DFT results

Task: estimate the r²SCAN result for the (0001) surface plane of dhcp Al (film thickness 4.6 Å).
Answer: surface energy 0.86 J/m²
Experiment gives Al (Fm-3m) a mean surface energy of 1.1 J/m² (300 K, approximate).

Q: What does GGA-PBE give for the (010) surface plane of orthorhombic CoCuAl2 (No. 65) (film thickness 5.6 Å) (remark: doubtful: it includes the strain energy of another functional's geometry)?
A: The surface energy is 1.86 J/m².

Q: What does MACE-MPA-0 (machine-learned potential) give for the (010) surface plane of monoclinic PtNiGeSi (No. 11) (film thickness 3.5 Å)?
A: The surface energy is 1.01 J/m².

Q: What does RPBE give for the (10-10) surface plane of hexagonal NbReSi (No. 189) (film thickness 5.9 Å) (remark: doubtful: it includes the strain energy of another functional's geometry)?
A: The surface energy is 2.64 J/m².

Task: estimate the rSCAN result for the (010) surface plane of orthorhombic Ga2Al3 (No. 71) (film thickness 4.1 Å) (remark: doubtful: it includes the strain energy of another functional's geometry).
Answer: surface energy 0.83 J/m²

Task: estimate the r²SCAN result for the (110) surface plane of cubic AlSb (No. 216) (film thickness 6.6 Å).
Answer: surface energy 0.69 J/m²

Q: What does revPBE+D3(BJ) give for the (110) surface plane of chalcopyrite CuAlTe2 (film thickness 8.6 Å) (remark: doubtful: it includes the strain energy of another functional's geometry)?
A: The surface energy is 0.64 J/m².

Q: What does PET-OMat-S (machine-learned potential) give for the (110) surface plane of chalcopyrite GaAlP2 (film thickness 9.6 Å)?
A: The surface energy is 0.83 J/m².

Task: estimate the PBE+rVV10L result for the (110) surface plane of CsCl-type CsI (film thickness 16.5 Å) (remark: doubtful: it includes the strain energy of another functional's geometry).
Answer: surface energy 0.18 J/m²

Q: What does GGA-PBE give for the (010) surface plane of monoclinic Te2As2S (No. 12) (film thickness 7.7 Å)?
A: The surface energy is 0.13 J/m².

Task: estimate the SevenNet-l3i5 (machine-learned potential) result for the (11-20) surface plane of rhombohedral NaYS2 (No. 166) (film thickness 9.8 Å).
Answer: surface energy 0.84 J/m²

Task: estimate the r2SCAN+rVV10 result for the (110) surface plane of tetragonal Y2Sc2InN5 (No. 139) (film thickness 7.1 Å) (remark: doubtful: it includes the strain energy of another functional's geometry).
Answer: surface energy 1.28 J/m²

Task: estimate the SevenNet-0 (machine-learned potential) result for the (100) surface plane of tetragonal TiGeSb (No. 129) (film thickness 9.2 Å).
Answer: surface energy 0.96 J/m²

Task: estimate the GGA-PBE result for the (11-20) surface of ZrTiN2 (R-3m) (7.8 Å film) (remark: doubtful: it includes the strain energy of another functional's geometry).
Answer: surface energy 2.61 J/m²

Task: estimate the GGA-PBE result for the (010) surface of W2MoSi6 (Fmmm) (7.9 Å film).
Answer: surface energy 2.38 J/m²

Q: What does GGA-PBE give for the (100) surface of Fe2Ni3 (C2/m) (10.8 Å film)?
A: The surface energy is 2.19 J/m².

Q: What does PET-MAD-S 1.6 (machine-learned potential) give for the (11-20) surface plane of WC-type TaN (film thickness 8.8 Å)?
A: The surface energy is 3.32 J/m².

Task: estimate the PET-MAD-S 1.6 (machine-learned potential) result for the (100) surface plane of orthorhombic LiAgF2 (No. 31) (film thickness 4.7 Å).
Answer: surface energy 0.48 J/m²

Task: estimate the PET-OMAD-S (machine-learned potential) result for the (10-10) surface plane of 2H-AlN (film thickness 8.1 Å).
Answer: surface energy 2.23 J/m²

Task: estimate the DFT-LDA result for the (110) surface of Cr3Te (Fm-3m) (6.3 Å film) (remark: doubtful).
Answer: surface energy 1.52 J/m²

Q: What does optB88-vdW give for the (100) surface of C54 TiGe2 (Fddd) (5.0 Å film) (remark: doubtful: it includes the strain energy of another functional's geometry)?
A: The surface energy is 1.47 J/m².

Q: What does r²SCAN give for the (001) surface plane of alpha-Ti3O5 (film thickness 9.9 Å) (remark: doubtful: it includes the strain energy of another functional's geometry)?
A: The surface energy is 1.35 J/m².

Task: estimate the GGA-PBE result for the (110) surface of TiCo2Al (P4/mmm) (4.2 Å film).
Answer: surface energy 1.88 J/m²

Q: What does GGA-PBEsol give for the (10-10) surface plane of trigonal AgPd2AuSn2 (No. 164) (film thickness 4.0 Å)?
A: The surface energy is 0.96 J/m².